DFT results

CdI2-type SiS2 / HSE06+D3 / calculated lowest direct bandgap 2.913 eV
CaGaAsO [P6_3mc], +1.5% shear, axes [0001] and [1-100] / PBEsol+D3(BJ) / calculated lowest direct bandgap 1.569 eV